DFT results

BuSH adsorbed on fluorinated monoclinic HfO2(-111), with 18.3 F per nm², coverage 0.76 per nm², intact by r2SCAN+rVV10 (remark: the surface is metastable, as it has a lower form; a bond of the surface opens) => shortest bond from adsorbate S to surface Hf 2.90 Å